First-principles data

At the LAK on r2SCAN geometries level, an O atom (bonded to 3 Ga; 3.33 Å from the defect) at an O vacancy holding one H (charge +1; as H on metal; the missing O was bonded to 3 Ga; nearest metals Ga at 1.9 Å, Ga at 2.0 Å, Ga at 2.4 Å, Ga at 2.8 Å and Ga at 3.6 Å) in amorphous form of Ga2O3 (remark: such values missed their lab check; a learned potential made the glass) shows a ¹⁷O quadrupolar coupling constant C_Q of 5.87 MHz.

According to r2SCAN ΔSCF on r2SCAN+rVV10 geometries, a surface Ge atom (bonded to 3 Ge, and to C of the adsorbate; 0.4 Å below the adsorbate-free surface's top heavy atom; one of 2 alike) beside the adsorbed product of the step AlMe2* → AlMe* + Me* (earlier: AlMe3 monomer dissociates at its bond to Me) on clean Ge(100)-p(2×2) with buckled dimers (coverage 0.78 per nm²) (remark: its lab check passed, but had no case like this; a 3p hole stands in for the 3d one; the product may have lower forms) has a binding energy E_b of the germanium 3d5/2 level with respect to the vacuum level of the surface without adsorbates (calibrated to one measured line) of 33.80 eV, a binding energy offset of the germanium 3d5/2 photoemission peak from the substrate's own peak of 0.00 eV, a Ge 3d5/2 BE shift from the substrate line (initial-state part only) of -0.17 eV and a final-state component of the Ge 3d5/2 CLS (referenced to the substrate line) of 0.17 eV.

At the HSE06 on r2SCAN geometries level, an O atom (bonded to 3 Ga at 1.90 to 2.00 Å) in a-InGaO (In:Ga = 1:5) (defect-free, quenched sample 4) (remark: such values missed their lab check; a learned potential made the glass) shows a ¹⁷O quadrupolar coupling constant C_Q of 3.64 MHz.

According to ωB97M-V/SMD//B3LYP-D4, the first transition state in the aqueous cleavage of the Si-N bond of Si(SiH3)2(NH2)-NHSiH3 (a cluster model of silicon-rich nitride) by OH⁻ (3 further explicit waters, etchant at 1 mol/L, associative path; at this point: Si-O forms) has a WBI of the Si–N bond to the leaving group of 0.81, a charge of the central Si in Knizia's intrinsic atomic orbital scheme of 0.96 e, an IAO charge on the leaving N of -1.16 e and a Wiberg bond order of the Si–O bond being formed of 0.11.